[SevenNet-0+D3(BJ) (machine-learned potential)] Zn3CdS2Se2 in P3m1, trigonal, uniaxially strained by +1.2% along [1-100]: V/N = 22.5 Å3/atom
[MACE-MPA-0 (machine-learned potential)] ZnSiBi2 in P4/mmm, tetragonal: V/N = 24.3 Å3/atom
[DFT-PBE] Al4AgPtRu2 in R-3m, rhombohedral: V/N = 14.3 Å3/atom
[PET-MAD-S 1.6 (machine-learned potential)] Al4C2Ge in R3m, rhombohedral: V/N = 14.0 Å3/atom